Simulation summary

When Al(CH3)F_ads on molybdenum (321) is calculated with RPBE//rev-vdW-DF2 (remark: the same calculation in rev-vdW-DF2 missed its lab check), the formation energy relative to Al(s), CH4(g), HF(g) and H2(g) is -2.06 eV.
When a-InGaZnO4:Cl_i (site where it sits as a chloride ion in charge state -1, Cl bonded to Ga at 2.35 Å and Zn at 2.54 Å, EF at the CBM, relative to ½Cl2) is calculated with HSE06 (relaxed in HSE06) (remark: a learned potential made the glass; not checked against measurements; one site in one model), the E_form, charge state -1 is -0.62 eV.